First-principles data

[PET-OMAD-S (machine-learned potential)] Cs2I3Br (Cm) (remark: doubtful: the cell and its end members may not have kept one structure): formation energy referenced to the C2/m phases of CsBr2 and CsI2 = -17.63 meV atom⁻¹
[r2SCAN+SOC] Ra2ScWO6 (Fm-3m), neutral Ra vacancy (V_Ra), 40 atoms per supercell: average DOS within approximately ±0.4 eV of the Fermi level = 0.225 states/eV per atom
[r2SCAN] Fe3Pt2Ni (C2/m): heat of formation = -0.20 eV atom⁻¹
[PBEsol] Ba2MgSn6(11-20) (P-3m1), 6.9 Å slab: WF = 3.86 eV
[HSE06] Ta2W2Ir (I4/mmm): atomic volume = 16.3 Å³ per atom
[r2SCAN+rVV10] NaInTiF6 (P312), O substituting for F (O_F), 1 in every 18 substituted (remark: doubtful: it relaxed to a cell whose proportions differ from the given one's by over 8%): net spin magnetisation per cell = 1 μ_B, max. atomic spin moment ms = 0.185 μ_B
[WC] Ni2AuCuSn4 (P-3m1), (10-10) surface, 10.5 Å film: average DOS within approximately ±0.2 eV of the Fermi level = 0.559 states/eV per atom
[r2SCAN] HfTe (P-6m2), neutral Te interstitial, 36-atom cell, Te-rich: E_f = 5.20 eV
[r2SCAN] TaSi6C7 (R3m), N substituting for C (N_C) (site 2 of 7), x_N = 14.3%: lattice parameter a = 3.087 Å, unit-cell edge length c = 54.33 Å, average distance from the dopant site to its 3 nearest neighbors = 1.823 Å, relative variation of the volume per atom = -1.954 %
[rMS-RPBEl] GaI2(100) (C2), 8.2 Å slab (remark: doubtful: it includes the strain energy of another functional's geometry): specific surface energy = -0.04 J/m2
[PBEsol] Hf2RuRh (Fm-3m), (110) surface, 6.8 Å film: WF = 4.30 eV
[MACE-MPA-0 (machine-learned potential)] Ca3Au2Zn9 (C2/m), neutral Au antisite on the Ca site (Au_Ca) (next to 2 Au and 14 Zn), 28-atom supercell, referenced to the pure elements: E_f = 1.48 eV
[r2SCAN] Rb4Al3InGa2 (Imm2): heat of formation = -0.13 eV atom⁻¹
[PET-OMat-S (machine-learned potential)] AgCuAu2Sn2(110) (Cmme), 8.0 Å slab: specific surface energy = 0.52 J/m2
[LDA (VWN)] TaW2Mo2Si10 (I4/mmm): average DOS within approximately ±0.4 eV of the Fermi level = 0.177 states/eV per atom
[HISS] MoNi8 (I4/mmm), (100) surface, 7.4 Å film: calculated band gap Eg = 0.00 eV
[PBEsol] CuGaSTe (Cc): conduction-band effective mass = 0.08 m0
[r2SCAN] Ge3Si (Pmma), Ga substituting for Ge (site 3 of 3), 1 in 24: calculated max. energy gap near EF = 0.355 eV, calculated energy gap between occupied and unoccupied states = 0.000 eV
[PET-OMat-S (machine-learned potential)] Ca5Zn4Ge (P4/mmm): bulk modulus B = 33 GPa
[HSE06] wolframite-type GaTaO4, Ir substituting for Ga (Ir_Ga), x_Ir = 12.5%: lattice parameter a = 4.586 Å, lattice constant b = 5.590 Å, unit-cell edge length c = 4.990 Å, average distance from the dopant site to its 6 nearest neighbors = 2.034 Å, relative variation of the volume per atom = 0.639 %
[r2SCAN+SOC] Nb4InGaB2 (P-6m2), Zn substituting for Ga (Zn_Ga), 1 in every 4 substituted: average DOS within approximately ±0.4 eV of the Fermi level = 0.312 states/eV per atom
[rMS-RPBEl] Hf2TiSe6, sheet: EA = 5.01 eV
[MACE-MPA-0 (machine-learned potential)] Ta4Nb5 (I4/mmm): atomic volume = 18.3 Å³ per atom
[PBEsol] SrZnF4 (C2/c), Lu substituting for Sr (Lu_Sr), 1 in every 4 substituted: lattice parameter a = 7.935 Å, lattice constant b = 11.40 Å, unit-cell edge length c = 5.514 Å, average distance from the dopant site to its 8 nearest neighbors = 2.243 Å, relative variation of the volume per atom = -3.367 %